First-principles data

α-cristobalite SiO2(101) with 4.9 NH2 per nm², reaction N-H* + RuCp2 → N-Ru(C5H5)* + CpH (RuCp2 = bis(cyclopentadienyl)ruthenium), 1.63 nm² cell / rev-vdW-DF2//r2SCAN+rVV10 (remark: not checked against measurements; the slab has a lower form; the surface is metastable, as it has a lower form) / adsorbed-product state energy with respect to the isolated reactants 1.05 eV / reaction energy to the fully separated products, referenced to the separated reactants 2.22 eV / reaction energy for desorption of the gaseous product 1.17 eV
clean Cu(111) surface, reaction [C4H9S]* + Ru(acac)2(CO)2 → acac* + [C4H9S]Ru(acac)(CO)2 (Ru(acac)2(CO)2 = bis(acetylacetonato)dicarbonylruthenium) at a full inhibitor layer of butanethiol (bound by BuSH → C4H9S* + ½ H2; 6.1 per nm²), supercell area of 1.48 nm² / r2SCAN+rVV10 (remark: not checked against measurements; a structure isn't fully relaxed; a surface atom is drawn up, over an unknown barrier; an inhibitor lifts off the surface, over an unknown barrier; from a constrained structure, not a true saddle) / E_TS relative to the separated reactants 4.18 eV / E_TS − E_IS, with the adsorbed state as initial state (IS) 4.58 eV